{"formula": "InGaZnO4 quenched into the amorphous state at 270 K ps⁻¹", "case": "In atom (bonded to 5 O; to 6 O without the defect; 2.71 Å from the defect) at an O vacancy holding two H (charge +2; as one H on metal and a hydroxyl; the missing O was bonded to 1 In, 1 Ga and 2 Zn; nearest metals Ga at 1.8 Å, Zn at 2.1 Å, In at 2.3 Å, Zn at 2.5 Å and Zn at 3.3 Å)", "xc": "HSE06 on r2SCAN geometries", "remark": "such values missed their lab check, which had only other elements; a learned potential made the glass", "C_Q(¹¹⁵In) [MHz]": 340}